Computed values

amorphous Ga-Zn-O with Ga:Zn = 1:2, O atom (bonded to 4 Zn; 3.94 Å from the defect) at an O vacancy (charge +2; the missing O was bonded to 1 Ga and 3 Zn; nearest metals Zn at 2.3 Å, Zn at 2.4 Å, Zn at 2.7 Å, Ga at 3.0 Å and Ga at 3.5 Å)
functional: r2SCAN
remark: such values missed their lab check; a learned potential made the glass
quadrupole coupling C_Q of ¹⁷O: -1.41 MHz
field-gradient asymmetry η: 0.40

In-Ga-Zn oxide (amorphous, 4:1:1 metal atomic ratio), O atom (bonded to 2 In and 1 Ga; to 3 In and 1 Ga without the defect; 2.90 Å from the defect) at an O vacancy holding one H (charge +1; as H on metal; the missing O was bonded to 3 In; nearest metals In at 2.1 Å, In at 2.2 Å, In at 2.2 Å, In at 3.0 Å and In at 3.5 Å)
functional: LAK on r²SCAN geometries
remark: such values missed their lab check; a learned potential made the glass; the sign means little, as η is near 1
quadrupole coupling C_Q of ¹⁷O: -3.14 MHz

amorphous InGaZnO4 generated with a cooling rate of 3 K/ps, O atom (bonded to 1 In and 2 Ga; 2.68 Å from the defect) at interstitial H (charge +1; as a hydroxyl; nearest metals Ga at 2.2 Å, Zn at 2.4 Å, Zn at 2.4 Å, Zn at 2.5 Å and In at 2.7 Å)
functional: HSE06 on r²SCAN geometries
remark: such values missed their lab check; a learned potential made the glass
quadrupole coupling C_Q of ¹⁷O: 5.86 MHz

amorphous In-Ga-O with In:Ga = 1:5, O atom (bonded to 1 In and 2 Ga; 3.22 Å from the defect) at an O vacancy (charge 0; the missing O was bonded to 3 Ga; nearest metals Ga at 1.5 Å, Ga at 1.7 Å, Ga at 1.9 Å, Ga at 3.6 Å and Ga at 3.6 Å)
functional: LAK on r²SCAN geometries
remark: such values missed their lab check; a learned potential made the glass
quadrupole coupling C_Q of ¹⁷O: 4.93 MHz